Computed values

formula, symmetry, theory, result
TiHfLaKO6, F-43m, HSE06, calculated lowest direct bandgap 3.890 eV
PtNiGeSi, P4mm, PBEsol, DOS near EF (about ±0.2 eV) 0.284 states/eV per atom